Simulation summary

crystal, symmetry, system, functional, remark, result
TiN, Fm-3m, "dissolved Au, rich limits set by the pure elements or spontaneous vacancies, ignoring other compounds", PBEsol on r²SCAN geometries, the same calculation in r2SCAN missed its lab check, "equilibrium activation energy for diffusion by the N vacancy mechanism, relative to its most stable site (Ti-rich limit) 3.44 eV; equilibrium activation energy Q for diffusion via N vacancies in the N-rich limit, measured from its lowest-energy site 9.06 eV"
the gas-phase dissociative electron attachment e⁻ + AsOI2 → AsOI⁻ + I, -, -, PBE0-D3(BJ)//ωB97X-D3(BJ), not checked against measurements, reaction threshold energy from thermochemistry at 0 K -1.37 eV
gas-phase reaction MoCl5 → MoCl4 + Cl, -, -, a collision-limit estimate on ωB97M(2)//PBE0-D3(BJ), not checked against measurements, log10 of an upper bound on the high-pressure rate constant in s⁻¹ at 200 °C -3.6; log10 of an upper bound on the high-pressure rate constant in s⁻¹ at 300 °C -0.1; log10 of an upper bound on the high-pressure rate constant in s⁻¹ at 400 °C 2.4
H-covered (000-1) face of 4H-SiC, -, "reaction H* + H* → H2(g) (recombinative desorption) at two neighbouring top atoms (C-H and C-H), A = 0.98 nm² per surface cell", ωB97M-V//r²SCAN+rVV10, not checked against measurements; its electronic state is in doubt, surface reaction energy excluding product desorption 4.56 eV; energy of desorption of the gaseous product 0.07 eV
Mn at the Σ3 (112)[1-10] symmetric tilt grain boundary (coherent twin) in bcc Mo, -, 1.37 solutes per nm² of boundary, DFT-PBEsol, the same calculation in r2SCAN missed its lab check, ΔE_seg of the lowest-energy segregation site vs. the most stable bulk Mo site (negative = favourable) -0.14 eV
HfZrO4, Pc, "Co on Hf's site, net spin 2 μB at charge +1 and 3 μB at charge 0, in a metastable form at charge 0", DD-r²SCAN, the same atoms are lower as another defect, trap level Et − Ev (+/0) 1.30 eV; trap depth Ec − Et (+/0) 5.03 eV
densified amorphous SiO2, -, "one NO molecule, at one cell's lowest site, centred 2.85 Å from the nearest atom of the undisturbed glass, closest contact N to O 2.70 Å", rev-vdW-DF2 on r²SCAN+rVV10 geometries, not checked against measurements; the glass is a bond-switching model; the search can miss sites where the gas takes an electron or reacts, "dissolution energy (referenced to the free gas, negative if favorable) -0.20 eV"
two-atom system of uncharged Co and Au in free space, -, "lowest-energy state found, separate α and β spatial orbitals", scalar-relativistic r²SCAN, -, Nα − Nβ at R = 0.35 Å 0.00; Nα − Nβ at R = 0.4 Å 0.00; Nα − Nβ at R = 0.45 Å 0.00; Nα − Nβ at R = 0.5 Å 0.00; Nα − Nβ at R = 0.6 Å 0.00; Nα − Nβ at R = 0.7 Å 0.00
OH-covered a-InGaZnO4 with 6.9 OH nm⁻², -, "reaction O-SiH2I* + H2O → O-SiH2(OH)* + HI (co-reactant's ligand exchange; following O-H* + SiH2I2 → O-SiH2I* + HI; the grafted Si is bonded to one O of the surface), A = 1.16 nm² per surface cell", r²SCAN+rVV10, not checked against measurements; one patch of a glass that a learned potential made, "pre-reaction adsorption energy, negative when bound -1.04 eV; E(separated products) − E(separated reactants) -0.01 eV; reaction energy from separated reactants to separated products, best site found -0.38 eV; product-complex energy relative to the separated reactants (products adsorbed, not yet desorbed) -0.55 eV; energy of desorption of the gaseous product 0.54 eV"
"In-Ga-Zn oxide (amorphous, 2:1:2 metal atomic ratio)", -, "In atom (bonded to 6 O at 2.12 to 2.24 Å), pristine structure from quench run 3", r²SCAN with semicore states, "such values missed their lab check, which had only other elements; a learned potential made the glass", C_Q(¹¹⁵In) -191 MHz
phosphosilicate glass with one P to eight Si (modelled as Si32P4O74), -, "reaction Si-O + HCl → Si-Cl + H-O of one molecule with one Si-O bond, at one 1.61 Å bond picked as typical, with the attacked Si bonded to 4 O, and the leaving O to 2 Si at an angle of 158° to the bond", PBE0-D3(BJ) on r²SCAN+rVV10 geometries, the same calculation in r2SCAN+rVV10 missed its lab check on reaction energies; the glass is a bond-switching model, "energy change on reaction, starting from the free gas and the gas-free glass (negative when favoured) 0.51 eV"
pristine Cu(111), -, "ordered monolayer of the sulfonic acid C4H10O3S (R-SO3H → RSO3* + ½ H2, R = butyl), 4.55 molecules/nm², 1 per cell", BEEF-vdW on rev-vdW-DF2 geometries, not checked against measurements, energy change per molecule on reaction of the gas with the uncoated surface (negative if energy is released) -0.86 eV; work function Φ of the uncoated substrate 4.97 eV